Computed values

## SnRuU (P31m), point defect Al_Sn, 1 of 9 replaced
LDA (VWN) results
DOS near E_F (about ±0.4 eV): 1.939 states/eV per atom
spin polarisation in the vicinity of the Fermi level: 53.52 %
net spin magnetic moment per cell: 11.28 μB
maximum site-projected spin moment: 1.420 μB